* gas-phase silylation Pt(CH3)2(cod) + SiHCl3 → Pt(SiCl3)(CH3)(cod) + CH4, cod: 1,5-cyclooctadiene: ωB97M-V//ωB97X-D3(BJ) Eckart κ(T) for the highest transition state at T = 100 °C 1, Eckart κ(T) for the highest transition state at T = 200 °C 1, Eckart κ(T) for the highest transition state at T = 300 °C 1, Eckart κ(T) for the highest transition state at T = 400 °C 1
* vapor-phase ligand metathesis of NiCl2 with SiH(CH3)3 giving NiHCl and SiCl(CH3)3: ωB97M-V//ωB97X-D3(BJ) Eckart κ(T) for the highest transition state at T = 100 °C 1, Eckart κ(T) for the highest transition state at T = 200 °C 1, Eckart κ(T) for the highest transition state at T = 300 °C 1, Eckart κ(T) for the highest transition state at T = 400 °C 1